Computed values

Ta2RuAl (I4/mmm, no. 139)
functional: BLYP
DOS within ~0.2 eV of EF: 1.050 states/eV per atom
mean Fermi velocity ⟨vF⟩: 3.824 10⁵ m/s